Within optB88-vdW, Sn substituting for In in Sc3Rh2In3 (P-62m) (1 in 9) (remark: doubtful: it includes the strain energy of another functional's geometry) is found to have a ΔE_sub of -0.29 eV.

Ga substituting for V in MgVO3 (Cmcm) (1 in 6) was studied in DFT (PBEsol), where its ΔE_sub equals 2.08 eV.

Iodine replacing tellurium (ITe) (site 2 of 3) in trigonal ordered Cd0.5Zn0.5Se0.25Te0.75 (P3m1, no. 156) (site fraction 1/12) was studied in DFT-LDA (remark: doubtful: it includes the strain energy of another functional's geometry), where its ΔE_sub equals 0.30 eV.

Phosphorus replacing nitrogen (PN) (next to 2 Ga and 2 In) in orthorhombic ordered In0.25Ga0.75N (Pmm2, no. 25) (site fraction 1/16) was studied in rMS-RPBEl (remark: doubtful: it includes the strain energy of another functional's geometry), where its ΔE_sub equals 1.26 eV.

Within r²SCAN+rVV10, iridium replacing tantalum (IrTa) in trigonal TaSi2 (tantalum disilicide) (P3212, no. 153) (site fraction 1/9) is found to have a ΔE_sub of 1.46 eV.

Sulfur replacing oxygen (SO) (next to 1 Ge) in melilite-type Ba2Ge2MgO7 (site fraction 1/14) was studied in HSE06 hybrid DFT, where its ΔE_sub equals 2.33 eV.

Nitrogen replacing oxygen (NO) (site 3 of 6) in alpha-CuI2O6 (site fraction 1/24) was studied in DFT (PBEsol) (remark: doubtful), where its ΔE_sub equals 3.79 eV.

Within AM05, zinc replacing silicon (ZnSi) in tetragonal Ta2Si (ditantalum silicide) (I4/mcm, no. 140) (site fraction 1/8) (remark: doubtful: it includes the strain energy of another functional's geometry) is found to have a ΔE_sub of 1.65 eV.

Se substituting for P in Al4PAsSb2 (Amm2) (1 in 4) was studied in AM05 (remark: doubtful: it includes the strain energy of another functional's geometry), where its ΔE_sub equals 0.30 eV.

Within r2SCAN meta-GGA, iodine replacing chlorine (ICl) (next to 1 Ag) in tetragonal double perovskite AgAuCl6Cs2 (site fraction 1/24) is found to have a ΔE_sub of 0.81 eV.

Within rVV10, germanium replacing boron (GeB) (site 2 of 2) in monoclinic BS2 (boron disulfide) (P21/c, no. 14) (site fraction 1/8) (remark: doubtful) is found to have a ΔE_sub of 1.58 eV.

Within DFT (PBEsol), Pb substituting for In (site 2 of 3) in In3Al2N3P2 (Cm) (1 in 9) is found to have a ΔE_sub of 1.76 eV.

Arsenic replacing vanadium (As_{V}) (5-fold site) in triclinic V2O5 (vanadium pentoxide) (P-1, no. 2) (site fraction 1/8) was studied in r²SCAN+rVV10 (remark: doubtful: it includes the strain energy of another functional's geometry), where its ΔE_sub equals 5.20 eV.

Within r2SCAN meta-GGA, cadmium replacing magnesium (CdMg) in trigonal Ca2Cu2Mg (P-3m1, no. 164) (site fraction 1/6) is found to have a ΔE_sub of -0.09 eV.

Within r²SCAN+rVV10, W substituting for Ta in SbTaO4 (Pnna) (1 in 8) (remark: doubtful: it includes the strain energy of another functional's geometry) is found to have a ΔE_sub of 3.63 eV.

Cobalt replacing iridium (CoIr) in cubic IrMgNbNi (F-43m, no. 216) (site fraction 1/8) was studied in HSE06 hybrid DFT, where its ΔE_sub equals 2.10 eV.

Within SCAN+rVV10, carbon replacing nitrogen (CN) (next to 1 Ge and 3 Si) in orthorhombic Ge2N8Si3Zr (Imm2, no. 44) (site fraction 1/16) (remark: doubtful: it includes the strain energy of another functional's geometry) is found to have a ΔE_sub of 3.48 eV.

Lanthanum replacing tungsten (LaW) in C40 tungsten disilicide (site fraction 1/9) was studied in SevenNet-0 (machine-learned potential), where its ΔE_sub equals 0.90 eV.

Indium replacing strontium (In_{Sr}) (10-fold site) in rhombohedral Sr3V2O8 (strontium orthovanadate) (R-3m, no. 166) (site fraction 1/6) was studied in HSE06 hybrid DFT (remark: doubtful: it includes the strain energy of another functional's geometry), where its ΔE_sub equals 5.97 eV.

Titanium replacing scandium (TiSc) (site 1 of 3) in rhombohedral MnS6Sc3 (R3, no. 146) (site fraction 1/9) was studied in DFT (PBEsol), where its ΔE_sub equals 1.01 eV.

Within HSE06 hybrid DFT, silicon replacing phosphorus (SiP) (site 4 of 4) in monoclinic Al2BInP4 (Pm, no. 6) (site fraction 1/16) (remark: doubtful: it includes the strain energy of another functional's geometry) is found to have a ΔE_sub of 1.30 eV.

Boron replacing carbon (BC) in rhombohedral CSc5 (R-3m, no. 166) (site fraction 1/4) was studied in DFT (PBEsol), where its ΔE_sub equals 1.64 eV.

Gallium replacing tin (GaSn) in triclinic AuPd8Sn2 (P-1, no. 2) (site fraction 1/6) was studied in DFT (PBEsol), where its ΔE_sub equals -0.07 eV.

Iron replacing nickel (FeNi) (next to 8 Al and 6 Ni) in tetragonal Al4Ni3Ru (P4/mmm, no. 123) (site fraction 1/12) was studied in BEEF-vdW (remark: doubtful: it includes the strain energy of another functional's geometry), where its ΔE_sub equals 0.43 eV.